Simulation summary

Task: estimate the optB88-vdW//rev-vdW-DF2 result for the reaction AlH2* → AlH* + H* on Mo(110) (remark: the same calculation in rev-vdW-DF2 missed its lab check; no saddle, as the path falls straight to the products; the top lies below the separated reactants or products).
Answer: peak energy of the proposed reaction pathway with respect to the adsorbed reactant -0.01 eV

Task: estimate the r²SCAN+rVV10 result for HCl/4H-SiC(11-20) (bare) (molecular adsorption, coverage 0.93 nm⁻²) (remark: at best metastable, as a reacted form is lower in r2SCAN+rVV10).
Answer: adsorbate net charge from Bader analysis 0.02 e and change in vacuum level on adsorption -0.66 eV

Q: What does DFT-r2SCAN give for an O atom (bonded to 4 In; 2.54 Å from the defect) at an O vacancy holding two H (charge 0; as two H on metals; the missing O was bonded to 3 In; nearest metals In at 1.9 Å, In at 2.1 Å, In at 2.1 Å, In at 3.7 Å and In at 3.7 Å) in amorphous indium-gallium oxide (3:1 In:Ga) (remark: such values missed their lab check; a learned potential made the glass)?
A: The ¹⁷O quadrupole coupling constant (C_Q) is 2.85 MHz and the quadrupolar asymmetry is 0.41.

Q: What does transition-state theory on r²SCAN+rVV10 give for one HCl molecule in a-SiOC (9 at.% C, H-free, Si42C10O64 supercell) (single-cell bottleneck in a ring containing 7 silicon and 7 oxygen atoms, center-to-nearest-atom distance 2.33 Å in the pristine glass, closest approach 2.19 Å between H and O) (remark: not checked against measurements; the glass is a bond-switching model; for the intact gas, which may also react with the glass; uncertain by an order of magnitude or more; a real film may be far more permeable)?
A: The log10(P in mol/m/s/Pa) for the given cell, dilute-gas regime, 200 °C is -27.5, the log10(P in mol/m/s/Pa) for the given cell, dilute-gas regime, 400 °C is -23.8 and the log10(P in mol/m/s/Pa) for the given cell, dilute-gas regime, 900 °C is -19.9.

Task: estimate the DFT-HSE06 result for tetragonal (P42/nmc) ZrO2 with Y on 6.25% of the cation sites and Nb on 6.25% of the cation sites (stress-free, one quasi-random Zr28Y2Nb2O64 cell) (remark: the same calculation in r2SCAN+rVV10 missed its lab check).
Answer: average low-frequency dielectric constant at constant strain 46.2, lowest principal static κ at fixed strain 20.3, middle eigenvalue of the static dielectric tensor at fixed strain 55.6 and largest principal static dielectric constant at fixed strain 62.8

Q: What does PBE0-D3(BJ)/SMD//B3LYP-D4 give for Si-N bond breaking by H3PO4(aq) in SiBN modeled as a Si(NH2)3-NHBH2 cluster (extra explicit waters: 3, etchant: 1 M, mechanism: associative) (remark: this method missed its lab check; probably overstates the barrier, as another protonated group would leave first; ωB97M-V's Si-N barriers are far below those from measured etch rates)?
A: The Gibbs energy of activation at 25 °C taken as the largest increase from the reactants or any preceding minimum is 98.8 kJ mol⁻¹ and the log₁₀(k_TST/s⁻¹) per bond (25 °C, [etchant] = 1 M) is -4.5.

Task: estimate the r²SCAN+rVV10 result for the etch step (*Si)3SiCl + HF(g) → (*Si)2SiClF + *SiH (HF breaking the Si-Si back bond) on Si(111) covered by 1 ML Cl (one per top Si atom) (1.15 nm^2 surface supercell) (remark: other bonds change too).
Answer: ΔE_ZPE for the barrier measured from the adsorbed state -0.11 eV, ZPE correction to E_TS (referenced to separated reactants) -0.08 eV and ZPE correction to the reaction energy (separated reactants → product) 0.03 eV

Q: What does r²SCAN+rVV10 give for adsorption system of ZrCl4 on hydroxylated HfO2(-111) (monoclinic phase), 2.3 terminal and 2.3 bridging OH nm^-2 (molecular adsorption, coverage 0.76 nm⁻²) (remark: at best metastable, as a reacted form is lower in r2SCAN+rVV10; a bond of the surface opens)?
A: The adsorption-induced deformation energy of the surface is 2.44 eV, the adsorbate deformation energy is 2.81 eV, the E_int between the deformed adsorbate and surface is -8.28 eV, the nonlocal dispersion contribution to the adsorption energy is -0.72 eV, the zero-point vibrational energy difference upon adsorption is 0.04 eV and the highest harmonic vibrational frequency of the adsorbate is 392 cm⁻¹.

Task: estimate the RPBE result for a substitutional Hf impurity at the Ni site in B2 AlNi (remark: not checked against measurements).
Answer: Ω_rel 16.8 Å³, formation energy sensitivity to equibiaxial tensile strain in the (001) plane, ∂E_form/∂ε -108 meV/% and dE_f/dε (uniaxial stress ∥ [100], tensile ε > 0) -33 meV/%

Q: What does r²SCAN+rVV10 give for tetragonal (P42/nmc) ZrO2:Y with Y at a cation-site fraction of 6.25% and compensating V_O at an O-site fraction of 1.56% (lattice-matched to the polar phase's (001) plane under +1% biaxial strain, own minimum-energy orientation, cation disorder from a single Zr30Y2O63 SQS)?
A: The unit-cell volume per cation site is 34.67 Å³ and the mean of the two in-plane normal stresses (positive in tension) is 5.5 GPa.

Q: What does rev-vdW-DF2 give for Al(CH3)2ClI_ad → Al(CH3)2Cl_ad + I_ad on Al-terminated γ-TiAl (110) (remark: this method puts whole depositions too far uphill)?
A: The surface reaction energy ΔE, each adsorbate in its own cell is -0.19 eV.

Task: estimate the DFT-r2SCAN result for Sn substituting for Ti at the (011) twin boundary in C54 TiSi2 (one solute atom per 1.13 nm², with a the shortest axis and c the longest) (remark: not checked against measurements; the fracture surfaces are metastable).
Answer: Rice-Wang change in work of separation per solute atom, solute left in its as-cleaved position (negative if embrittling) -3.15 eV, change in work of separation per unit area (solute left in its as-cleaved position) -0.45 J m⁻² and free surface segregation energy E_seg (bulk TiSi2 substitutional reference, solute not moved from its as-cleaved site, exothermic negative) -4.10 eV

Task: estimate the transition-state theory on rev-vdW-DF2//r²SCAN+rVV10 result for MoCl5 adsorbed on a full inhibitor layer of dichlorodimethylsilane (bound by SiMe2Cl2 + H* → SiC2H6Cl* + HCl; 3.6 per nm²), less one molecule per cell, on amorphous Al2O3 with 7.2×10¹⁴ OH/cm² (simulation cell cross-section 1.11 nm²) (remark: not checked against measurements; one patch of a glass that a learned potential made; the slab has a lower form; with estimated vibrations).
Answer: log10(k_des/s⁻¹) for molecular desorption at 250 °C 12.6

Q: What does PBE0-D3(BJ)/SMD//B3LYP-D4 give for the aqueous HF + H3PO4 etch step that breaks the Si-O bond of the SiO2 model cluster SiF3-OSi(OH)3 (3 additional explicit water molecules, 1 M preassociated etchant, associative pathway) (remark: this method missed its lab check)?
A: The Gibbs energy of activation at 25 °C taken as the largest increase from the reactants or any preceding minimum is 38.9 kJ mol⁻¹ and the log₁₀(k_TST/s⁻¹) per bond (25 °C, [preassociated etchant] = 1 M) is 6.0.

Task: estimate the rev-vdW-DF2 result for SiHOH* dissociation to SiOH* + H* at the (10-11) surface of ruthenium (remark: not checked against measurements).
Answer: surface reaction energy ΔE, each adsorbate in its own cell -0.88 eV

Q: What does DD-r²SCAN give for a substitutional Re impurity in C (Fd-3m) (lowest formation energy configuration for each q)?
A: The V_rel (q = -1, E_F = VBM) is 14.7 Å³, the trace of the relaxation volume tensor for q = -1, E_F at the CBM is 13.8 Å³, the strain derivative of the defect formation energy, dE_f/dε, for biaxial tension in the (001) plane, q = -1, E_F at the VBM is -769 meV/% and the strain derivative of the defect formation energy under uniaxial tension along [110], charge state -1, Fermi level at the VBM is -380 meV/%.

Task: estimate the r²SCAN+rVV10//rev-vdW-DF2 result for MoCl* + * → Mo* + Cl* on Si-terminated Mo3Si(110), with * a surface site (remark: the same calculation in rev-vdW-DF2 missed its lab check).
Answer: activation energy (E_a) relative to the adsorbed reactant state 1.10 eV

Q: What does HISS give for a Ga dangling bond (backed by three N) near the interface of Si3N4 on the polar faces of Al0.25Ga0.75N (0.6 Å into the Al0.25Ga0.75N from interface 1, the metal face, (0001), of Al0.25Ga0.75N against Si3N4, total charge 0, reaction: Ga-H + HF → Ga-F + H2) (remark: one path at one site in one model; the bonds that change differ from those named; the start was held apart, and is no minimum; not checked against measurements)?
A: The total-energy change from initial to final state is -2.51 eV.

Task: estimate the rev-vdW-DF2 result for the reaction Al(C2H5)I* → AlI* + C2H5* on Al-terminated θ-CuAl2(001).
Answer: Al-C bond length in the transition state (breaking bond) 2.81 Å, magnitude of the imaginary vibrational wavenumber at the saddle point, slab kept rigid 74 cm⁻¹ and ZPE correction to E_a,fwd -0.03 eV

Task: estimate the PBE0-D3(BJ)/SMD//B3LYP-D4 result for the aqueous cleavage of the Ga-O bond of Ga(OH)2(H2O)-OIn(OH)2(H2O) (a cluster model of an oxide of In, Ga, Zn or Sn, such as IGZO or ITO) by oxalic acid (3 additional explicit waters, etchant concentration 1 mol/L, via initial coordination of the entering group to the metal) (remark: this method missed its lab check; includes the metal's uptake of water; the metal may hold too few waters; forms with a further bridge, which can be much lower, were left out).
Answer: Gibbs free energy of the reactant complex relative to the separated reactants at 25 °C -23.1 kJ mol⁻¹, ΔG of TS1 for Ga-O bond formation at 25 °C with respect to the separate reactants 32.8 kJ mol⁻¹, Gibbs energy change at 25 °C from the separated reactants to the first intermediate (bond uncleaved, metal bearing a new group other than water) -47.4 kJ mol⁻¹, TS2 free energy vs. free reactants (2 H transfers, 25 °C) -20.8 kJ mol⁻¹, ΔG(IM2) relative to isolated reactants (bond unbroken, new metal-bound group other than H₂O, T = 25 °C) -16.0 kJ mol⁻¹ and ΔG(TS3, Ga–O cleavage) vs. separated reactants at 25 °C -5.8 kJ mol⁻¹

Task: estimate the transition-state theory on rev-vdW-DF2//r²SCAN+rVV10 result for MoOF4 adsorbed on a full inhibitor layer of acetylacetone (enol) (bound by Hacac → C5H7O2* + ½ H2; 3.4 per nm²), less one molecule per cell, on pristine (100) surface of TiN (simulation cell cross-section 1.78 nm²) (remark: not checked against measurements; its electronic state is in doubt; with estimated vibrations).
Answer: k_B T² d ln k_des/dT for molecular desorption at 400 °C 2.75 eV, log10(k_des/s⁻¹) for molecular desorption at 250 °C -8.2, log10(k_des/s⁻¹) for molecular desorption at 400 °C -2.2 and log10(k_des/s⁻¹) for molecular desorption at 550 °C 1.5

Q: What does HSE06 ΔSCF on r²SCAN geometries give for a substitutional Re impurity at the Ga site in ZnGaInO4 (P2/m) (Ga and Zn ordered in rows, charge +4, atom: Zn with 4 O at 1.90 to 2.13 Å, 3.4 Å from the defect) (remark: such values missed their lab check, which had only other elements)?
A: The Zn 2p core-level shift relative to the perfect crystal is 1.68 eV.

Q: What does ωB97M-V//r²SCAN+rVV10 give for the reaction Mg(py)* + 2 Cl* → Mg vacancy + MgCl2(py)(g) (py = pyridine) at a top Mg atom (originally bonded to 5 Cl) on (10-14) MgCl2 surface (1.56 nm^2 surface supercell) (remark: not checked against measurements)?
A: The etch product desorption energy is 3.20 eV.

Task: estimate the HSE06 on r²SCAN+rVV10 geometries result for a free-standing (-101) slab of monoclinic (P21/c) Hf0.5Zr0.5O2 with 8 cation layers (Hf/Zr/Hf/Zr plane sequence, 3 substitutional NH on O sites per side per 35 Å² cell) (remark: not checked against measurements; sensitive to the arrangement of H).
Answer: absolute electrostatic potential energy difference between the vacuum regions on either side of the slab 0.01 eV and Δ(E_vac − E_VBM) relative to the bare film (bulk VBM, mean of the two faces) -1.27 eV